Calculations on In4PAsSb2 (Aem2) (at 1 GPa) with DFT (PBEsol) yield a volume of 29.9 Å³ per atom.
Calculations on Ca3TeO6 (R-3) with HSE12s yield a volume of 13.1 Å³ per atom.